Calculated properties

ωB97X-D3(BJ) gives gaseous InI2⁻ (singlet, anion of: indium diiodide) a In-I distance (center to ligand) of 2.857 Å and a I-In-I angle of 98 degrees.
ωB97X-D3(BJ) gives the gas-phase ligand exchange In(CH3)3 + SiH2I2 → In(CH3)2I + SiH2ICH3 a In-I distance (new bond in the first product) of 2.66 Å, a In-I Mayer bond order (new bond in the first product) of 0.98 and a Hirshfeld charge on the In in the first product of 0.56 e.